Simulation summary

With RPBE//r2SCAN+rVV10, we obtain for the reaction Al* + F* + SiI4(g) → AlI* + SiFI3(g) at a top Al atom (originally bonded to 5 F) on α-AlF3(01-12) at its fivefold-coordinated site (1.92 nm² cell) (remark: not checked against measurements; a state may be metastable) a reaction energy of the ligand's uptake of 0.80 eV.

With ωB97M-V//r2SCAN+rVV10, we obtain for the reaction Al* + F* + CF3COOH(g) → Al(CF3COO)* + HF(g) at a top Al atom (originally bonded to 3 O and 3 F) on fluorinated (0001)-oriented alpha-phase Al2O3, fluorine areal density 15.3×10¹⁴ cm⁻² (1.37 nm² cell) (remark: not checked against measurements) a reaction energy of the ligand's uptake of 0.74 eV.

Calculations on the reaction Hf(CH3)* + Cl* + CH4(g) → Hf(CH3)2* + HCl(g) at a top Hf atom (originally bonded to 4 O and 3 Cl) on chlorinated m-HfO2(-111) with 9.2 Cl/nm² (1.31 nm² cell) with HSE06-D3(BJ)//r2SCAN+rVV10 (remark: not checked against measurements; includes the strain of a crowded layer; may include a rearrangement of the surface) yield a reaction energy of the ligand's uptake of 2.15 eV.

Calculations on the reaction Zr* + F* + CH3OH(g) → Zr(OCH3)* + HF(g) at a top Zr atom (originally bonded to 6 F) on β-ZrF4 (-111) facet (1.80 nm² cell) with RPBE//r2SCAN+rVV10 (remark: not checked against measurements) yield a reaction energy of the ligand's uptake of 0.20 eV.